Crystal; Case; Method; Remark; net Pt GPC at 400 °C [atoms/nm²]
thermal atomic layer deposition of Pt on Pt(111) from PtF₆ and (CH₃)₂NNH₂, with PtF₆ dosed first; doses: 10 Pa for 2 s then 100 Pa for 10 s, with 5 s purges; a mean-field microkinetic model on optB88-vdW//rev-vdW-DF2 (worse than guessing on published processes); "this model missed its lab check; etching, with solid C favoured; that may be false, as this functional puts deposition too far uphill"; -1.2